r²SCAN+rVV10 predicts that tricarbonyl(trimethylenemethane)ruthenium adsorbed on a full inhibitor layer of trimethoxy(phenyl)silane (bound by SiPh(OMe)3 + H* → SiC8H11O2* + CH4O; 2.1 per nm²), less one molecule per cell, on non-crystalline SiO2 with 4.1 surface OH groups per square nanometer (1.45 nm² cell) (remark: not checked against measurements; one patch of a glass that a learned potential made; the reference layer relaxed to a lower form; the slab has a lower form) has an energy of molecular adsorption, with negative values meaning bound of -0.78 eV.
HSE06 ΔSCF on r²SCAN+rVV10 geometries gives a surface Al atom (bonded to F and 3 N; 1.7 Å below the adsorbate-free surface's top heavy atom; one of 2 alike) beside intact adsorbed HfCl4 on AlN(0001) with a 3:4 ratio of adsorbed F to top-layer Al (coverage 1.00 per nm²) (remark: its lab check passed, but had no case like this; the slab has an unscreened polarization field; the slab's own field lowers the top's lines by roughly 0.55 eV against the substrate's; a bond of the surface opens) an Al 2p3/2 chemical shift referenced to the substrate's own Al 2p3/2 line of -0.30 eV.
r²SCAN molecular dynamics gives one impact of a neutral 25 eV Ar atom on bare W(110) (incident along the normal, on a line that passes 1.57 Å from W at the top and 1.69 Å from W at the top, slab at 0 K, depths below the host's highest atom, negative above it) (remark: one trajectory, not a mean) a projectile depth d(t = 1.2 fs) of -3.97 Å, a projectile depth d(t = 7.1 fs) of -3.32 Å, a projectile depth d(t = 13 fs) of -2.67 Å, a projectile depth d(t = 19.1 fs) of -2.02 Å, a projectile depth d(t = 25.4 fs) of -1.38 Å and a projectile depth d(t = 33 fs) of -0.75 Å.
scalar-relativistic r²SCAN gives a single gas-phase pair of neutral Na and Y atoms (lowest electronic state found, positive if the Y end is positive) a dipole moment at a separation of 0.2 Å of 2.23 D, a dipole moment at a separation of 0.25 Å of 2.57 D, a dipole moment at a separation of 0.3 Å of 3.04 D, a dipole moment at a separation of 0.35 Å of 3.41 D, a dipole moment at a separation of 0.4 Å of 3.63 D and a dipole moment at a separation of 0.45 Å of 3.59 D.
r²SCAN+rVV10 gives a free-standing (001) slab of polar orthorhombic (Pca21) ZrO2 with 7 cation layers (polar axis c, bare, faces named by its polarization as cut) (remark: not checked against measurements; the film left that phase as it relaxed, and what it became depends on the search) an effective CN in cation plane 1, counted from the surface toward which the polarization points of 4.7, an effective CN in cation plane 2, counted from the surface toward which the polarization points of 5.8, an effective CN in cation plane 3, counted from the surface toward which the polarization points of 6.3, an effective CN in cation plane 4, counted from the surface toward which the polarization points of 6.5, an effective CN in cation plane 5, counted from the surface toward which the polarization points of 6.5 and an effective CN in cation plane 6, counted from the surface toward which the polarization points of 6.2.
CCSD(T)//ωB97X-D3(BJ) predicts that the gas-phase dissociative ionization e⁻ + Hf(OMe)2 → Hf(OMe)⁺ + OCH3 + 2 e⁻ (remark: not checked against measurements; spin-contaminated) has a thermochemical threshold at 0 K of 11.41 eV.
r²SCAN predicts that Fe interstitial in a-SiO2 (charge 0, mean over cells' lowest sites) (remark: a learned potential made the glass) has a q_Bader(Fe) of 0.97 e and a N↑ − N↓ of 4 μ_B.
DD-PBE0 gives one added water molecule (whole or as two hydroxyls) in amorphous Ga-Zn oxide (Ga:Zn = 1:1) (at a site beside a void where it rests at charge 0 as two hydroxyls, with O bonded to Zn at 2.10 Å, Zn at 2.16 Å, Ga at 2.16 Å, and O bonded to Ga at 1.88 Å, Zn at 2.17 Å, Zn at 2.44 Å) (remark: a learned potential made the glass; not checked against measurements, and a related check on crystals missed; one site in one model) a reaction energy for dissociation of the molecule into two hydroxyls of -0.39 eV.